Simulation summary

compound & space group & system & theory & result & lab value \\
\hline
hexagonal FeTaB4(11-20) slab & P6/mmm, No. 191 & 9.3 Å thick & DFT (LDA) & DOS near EF (about ±0.2 eV) 0.547 states/eV per atom & - \\
monoclinic Sn2Ge3Si7 & Pm, No. 6 & - & DFT (r2SCAN) & unit cell dimension a 5.686 Å; b-axis length 4.017 Å; lattice constant c 12.05 Å & - \\
L12 Pd3Fe(311) slab & Pm-3m, No. 221 & 3.5 Å thick & PBEsol+SOC & computed band gap Eg 0.00 eV & bulk Pd3Fe (Pm-3m): band gap 0 eV (a metal, no gap) \\
Sn2Ge3 & Cm & Bi substituting for Sn (site 1 of 4), 1 in 12 & SOGGA & DOS near EF (about ±0.4 eV) 0.180 states/eV per atom & - \\